orthorhombic W4TaSi7 (tungsten tantalum silicide) in #38 (at 4 GPa) was studied in LAK, where its electronic density of states near the Fermi level (within about 0.4 eV) equals 0.298 states/eV per atom.
C14 NbCo2 in #194 was studied in DFT-PBE, where its electronic density of states near the Fermi level (within about 0.4 eV) equals 1.489 states/eV per atom, its spin polarization near the Fermi level equals -10.94 % and its max. atomic spin moment m_s equals 1.143 μ_B.
Within DFT-r2SCAN, orthorhombic VTaGe4 (vanadium tantalum germanide) in #26 (+2% uniaxial strain along [001]) is found to have an electronic density of states near the Fermi level (within about 0.4 eV) of 0.530 states/eV per atom, an energy difference ΔE with respect to the unstrained lattice of 3.606 meV atom⁻¹ and a uniaxial stress σ (positive in tension) of 3.935 GPa.
Pd3Ni5Si8 in Pm (+3% biaxial strain in the (010) plane, other dimensions held) was studied in DFT-PBE, where its electronic density of states near the Fermi level (within about 0.4 eV) equals 0.331 states/eV per atom, its energy difference ΔE with respect to the unstrained lattice equals 22.72 meV atom⁻¹ and its direction-averaged in-plane stress σ_ip (positive for tension) equals 8.500 GPa.